{"compound": "rhombohedral Sr5Pt2CuAgSb4Cl2", "space_group": "R3m, no. 160", "method": "r2SCAN+rVV10", "mass density [g/cm^3]": 6.37, "energy relative to the most stable decomposition products [meV atom⁻¹]": 32, "E_coh per atom [eV per atom]": 4.19, "Fermi-level density of states [per eV per atom]": 0.36}
{"compound": "Ni3Pt7", "space_group": "C2/m", "system": "(510) surface", "method": "r2SCAN", "work function φ [eV]": 5.29}
{"compound": "CaSnAs", "space_group": "P4/nmm", "method": "r2SCAN+rVV10", "net spin moment [Bohr magnetons per atom]": 0.00}
{"compound": "cubic Y2W3O12 (yttrium tungsten oxide)", "space_group": "P213, no. 198", "system": "point defect Cu_i", "method": "the study of a defect (r2SCAN, against HSE06's band edges)", "formation energy of the defect with the Fermi level at mid-gap, under growth conditions that favour it [eV]": 1.27, "Cu_i formation energy (EF at midgap, elemental Cu reference) [eV]": 0.86}
{"compound": "tetragonal PbZn3S4 (lead zinc sulfide)", "space_group": "I-42m, no. 121", "method": "r2SCAN+rVV10", "average volume per atom [A^3/atom]": 22.5}
{"compound": "Al2Cr2WO12", "space_group": "P-1", "method": "HSE06", "calculated minimum direct band gap [eV]": 3.77}
{"compound": "Ni3Ga2Ge", "space_group": "P212121", "method": "r2SCAN", "average volume per atom [A^3/atom]": 12.3}
{"compound": "monoclinic Ca2RhNbO6 (calcium rhodium niobium oxide)", "space_group": "P21/c, no. 14", "system": "point defect N_O", "method": "the study of a defect (r2SCAN, against HSE06's band edges)", "formation energy of the defect with the Fermi level at mid-gap, under growth conditions that favour it [eV]": 3.37}
{"compound": "orthorhombic Zn3AsTe2", "space_group": "Imm2, no. 44", "method": "r2SCAN+rVV10", "shear modulus μ [GPa]": 16, "elastic modulus [GPa]": 43}
{"compound": "tetragonal V-Os-Ir-Zn compound VOsIrZn", "space_group": "P4/nmm, no. 129", "method": "r2SCAN", "shear modulus μ [GPa]": 131, "elastic modulus [GPa]": 339}
{"compound": "cubic La-Ir-Cd-Sn compound La4IrCd6Sn6", "space_group": "Im-3m, no. 229", "system": "face: (1 0 0)", "method": "r2SCAN", "weighted surface energy γ̄ (Wulff shape) [J/m^2]": 0.84, "proportion of the equilibrium particle surface occupied by the dominant facet type [%]": 40, "Wulff shape flatness": 1, "elongation of the Wulff polyhedron": 1, "sphericity of the Wulff shape": 0.96, "formation energy of a 5 nm nanoparticle [eV per atom]": -0.374}
{"compound": "tetragonal Pr2TeSe2", "space_group": "I-42d, no. 122", "method": "r2SCAN+rVV10", "mass density [g/cm^3]": 6.51, "energy relative to the most stable decomposition products [meV atom⁻¹]": 55}
{"compound": "cubic HfGe (hafnium germanide)", "space_group": "Fm-3m, no. 225", "system": "compare: mixture", "method": "PBEsol against the same mixture relaxed again", "ΔE vs. competing-phase mixture (PBEsol) [meV atom⁻¹]": 80}
{"compound": "tetragonal Cu-Be compound Cu4Be", "space_group": "P4/mmm, no. 123", "method": "r2SCAN", "mass density [g/cm^3]": 8.15, "energy relative to the most stable decomposition products [meV atom⁻¹]": 8, "Fermi-level density of states [per eV per atom]": 0.27}
{"compound": "trigonal Pt2Ti4N3 (platinum titanium nitride)", "space_group": "P-3m1, no. 164", "system": "(0001) facet", "method": "r2SCAN", "work function φ [eV]": 4.33}
{"compound": "hexagonal Co2CN", "space_group": "P-6m2, no. 187", "method": "PBEsol", "average volume per atom [A^3/atom]": 7.8}
{"compound": "orthorhombic Ba-Ir-Zn compound BaIrZn2", "space_group": "Cmcm, no. 63", "method": "r2SCAN", "mass density [g/cm^3]": 8.30, "energy relative to the most stable decomposition products [meV atom⁻¹]": 51, "E_coh per atom [eV per atom]": 3.36, "Fermi-level density of states [per eV per atom]": 0.66}
{"compound": "orthorhombic CsOH", "space_group": "Cmc21, no. 36", "method": "r2SCAN", "compression modulus [GPa]": 22}
{"compound": "tetragonal Th3AsN3", "space_group": "P42/mnm, no. 136", "method": "HSE06", "calculated minimum direct band gap [eV]": 1.62, "calculated band gap with SOC [eV]": 1.56}
{"compound": "monoclinic Hf2ZrO6 (hafnium zirconium oxide)", "space_group": "P21/c, no. 14", "method": "HSE06", "calculated minimum direct band gap [eV]": 5.52}
{"compound": "cubic La4AlTe3 (lanthanum aluminum telluride)", "space_group": "Pm-3m, no. 221", "method": "r2SCAN", "shear modulus μ [GPa]": 29, "elastic modulus [GPa]": 74}
{"compound": "Bi4Ge5OsO18", "space_group": "P1", "method": "r2SCANh", "ΔHf [eV per atom]": -1.49}
{"compound": "tetragonal YNi2Si2 (yttrium nickel silicide)", "space_group": "I4/mmm, no. 139", "system": "(104) facet, treated as non-magnetic", "method": "r2SCAN", "specific surface energy [J/m^2]": 1.71}
{"compound": "HfTi3S6", "space_group": "R-3", "method": "r2SCAN+rVV10", "compression modulus [GPa]": 87}